| Formula | Symmetry | Theory | Remark | Excess enthalpy over a mechanical mixture of Amm2 Co5Ni and Amm2 Co5Cu [meV/atom] |
|---|---|---|---|---|
| Co10CuNi | #8 | OFR2 | doubtful: it includes the strain energy of another functional's geometry | 7.182 |